According to GGA-PBEsol, Ru2Ta3CN4 (space group P3m1) has a softest optical mode frequency at q = 0 (negative if unstable) of -165.2 cm^-1.